## magnesia (MgO), neutral vacancy on the oxygen sublattice, 32-atom cell, O-rich
PBEsol results
formation energy: 6.8 eV

## Ni2Si (space group Pnma), neutral Ni vacancy (site 1 of 2), 24-atom cell, Si-rich
PET-OMat-S (machine-learned potential) results
formation energy: 0.5 eV

## Al5As4P (space group I-4), neutral vacancy on the aluminum sublattice (next to 4 As), 30-atom cell, from the pure elements
r2SCAN results
remark: doubtful: it includes the strain energy of another functional's geometry
formation energy: 4.8 eV

## GeO6Si2 (space group C2), neutral vacancy on the oxygen sublattice (site 3 of 3), 54-atom cell, from the pure elements
r2SCAN results
formation energy: 5.6 eV

## AsIn4O10P (space group P1), neutral vacancy on the oxygen sublattice (site 6 of 10), 32-atom cell, from the pure elements
MACE-MPA-0 (machine-learned potential) results
formation energy: 4.5 eV

## Ga2InN3 (space group Cm), neutral copper at an interstitial site, 24-atom cell, from the pure elements
PBEsol results
formation energy: 4.0 eV

## SeTe11 (space group P1), neutral antisite selenium on the tellurium sublattice (site 1 of 6), 36-atom cell, Te-rich
PBEsol results
remark: doubtful
formation energy: -0.1 eV

## S3SeSn2 (space group P3m1), neutral interstitial sulfur, under +1% of biaxial strain in the (0001) plane, 24-atom cell, from the pure elements
MACE-MPA-0 (machine-learned potential) results
remark: doubtful: it includes the strain energy of another functional's geometry
formation energy: 1.8 eV